Within HSE06+rVV10 on r2SCAN+rVV10 geometries, one Ni atom on a freestanding ML h-BN membrane with a double-vacancy (DV) defect (remark: not checked against measurements; leaving the opening costs more) is found to have a barrier to pass through the sheet from where it lands of 0.24 eV.
Within HSE06+rVV10 on r2SCAN+rVV10 geometries, one Ir atom on free-standing pristine monolayer h-BN (remark: not checked against measurements; assumes that the spin changes freely) is found to have a barrier to pass through the sheet from where it lands of 6.25 eV.
Within rev-vdW-DF2 on r2SCAN+rVV10 geometries, one Cs atom on a suspended graphene membrane with two adjacent carbon atoms missing (remark: not checked against measurements) is found to have a barrier to pass through the sheet from where it lands of 7.94 eV.
Within r2SCAN+rVV10, one Bi atom on free-standing nanoporous graphene with a pore made by removing one carbon hexagon, its 6 rim atoms replaced by O (remark: not checked against measurements; the top is a crossing of two electronic states) is found to have a barrier to pass through the sheet from where it lands of 1.36 eV.
Ag single atom + 21.8° 5/7 tilt GB (N-N bonds) in free-standing h-BN monolayer was studied in HSE06+rVV10 on r2SCAN+rVV10 geometries (remark: not checked against measurements), where its barrier to pass through the sheet from where it lands (from above) equals 5.45 eV and its barrier to pass through the sheet from where it lands (from below) equals 5.42 eV.
a lone Li atom on free-standing graphene with a single C vacancy, strained by +4% biaxially was studied in rev-vdW-DF2 on r2SCAN+rVV10 geometries (remark: not checked against measurements), where its barrier to pass through the sheet from where it lands equals 1.74 eV.
Within rev-vdW-DF2 on r2SCAN+rVV10 geometries, W adatom on porous free-standing graphene lacking one six-atom ring, the 6 dangling-bond edge atoms each capped by one H (remark: not checked against measurements; a trap on the path costs more to leave) is found to have a barrier to pass through the sheet from where it lands of 0.62 eV.
Within RPBE on r2SCAN+rVV10 geometries, single Sb atom on freestanding monolayer 1H-WSe2 with a V_W defect (remark: not checked against measurements; a trap on the path costs more to leave; from below, a trap on the path costs more to leave; assumes that the spin changes freely; leaving the opening costs more) is found to have a barrier to pass through the sheet from where it lands (from above) of 1.30 eV and a barrier to pass through the sheet from where it lands (from below) of 1.30 eV.
a single Mn adatom on free-standing pristine monolayer h-BN under 4% biaxial tensile strain was studied in rev-vdW-DF2 on r2SCAN+rVV10 geometries (remark: not checked against measurements; assumes that the spin changes freely), where its barrier to pass through the sheet from where it lands equals 4.50 eV.
Zn/h-BN (one Zn atom, pristine unsupported monolayer) was studied in HSE06+rVV10 on r2SCAN+rVV10 geometries (remark: not checked against measurements), where its barrier to pass through the sheet from where it lands equals 7.90 eV.
single Mo atom on freestanding 1H-WS2 monolayer with an S divacancy formed by removing the top and bottom S atoms of one column was studied in HSE06+rVV10 on r2SCAN+rVV10 geometries (remark: not checked against measurements; assumes that the spin changes freely), where its barrier to pass through the sheet from where it lands equals 3.44 eV.
Within HSE06+rVV10 on r2SCAN+rVV10 geometries, one Fe atom on free-standing graphene with a single C vacancy whose 3 rim atoms are replaced by N (remark: not checked against measurements; leaving the opening costs more) is found to have a barrier to pass through the sheet from where it lands of 1.77 eV.
Within rev-vdW-DF2 on r2SCAN+rVV10 geometries, one Cu atom on free-standing monolayer 1H-MoS2 with O in place of both S atoms of one column (remark: not checked against measurements) is found to have a barrier to pass through the sheet from where it lands of 3.94 eV.
one sodium atom on an unsupported 1H-phase MoSe2 monolayer with one selenium vacancy on the upper side was studied in r2SCAN+rVV10 (remark: not checked against measurements), where its barrier to pass through the sheet from where it lands (from above) equals 5.75 eV and its barrier to pass through the sheet from where it lands (from below) equals 5.27 eV.
Within HSE06+rVV10 on r2SCAN+rVV10 geometries, Rh adatom on free-standing single-layer 1H-MoS2 containing three empty S columns about one ring (remark: not checked against measurements; assumes that the spin changes freely; leaving the opening costs more) is found to have a barrier to pass through the sheet from where it lands of 0.82 eV.
Within r2SCAN+rVV10, one Rh atom on free-standing monolayer 1T-HfSe2 with two Se vacancies, one in each face and as close as they can be (remark: not checked against measurements; the empty opening is metastable; assumes that the spin changes freely; leaving the opening costs more) is found to have a barrier to pass through the sheet from where it lands of 1.32 eV.